crystal; system; theory; remark; core-level N 1s binding-energy shift (relative to N bonded to 2 C and Zr in gaseous ZrCp(NMe2)3, a mean over 3 such atoms) [eV]; initial-state part of the N 1s shift (relative to N bonded to 2 C and Zr in gaseous ZrCp(NMe2)3, a mean over 3 such atoms) [eV]; final-state (screening) part of the N 1s shift (relative to N bonded to 2 C and Zr in gaseous ZrCp(NMe2)3, a mean over 3 such atoms) [eV]
hydroxylated monoclinic ZrO2(001) surface (7.5 bridging OH/nm²); "N atom (in C9H17N2Zr; bonded to 2 C and Zr) of the adsorbed product of the step O-H* + ZrCp(NMe2)3 → O-Zr(C5H5)(NMe2)2* + HNMe2, coverage 0.93 per nm²"; r2SCAN ΔSCF on r2SCAN+rVV10 geometries; "not checked against measurements; the product may have lower forms"; -0.55; 0.57; -1.12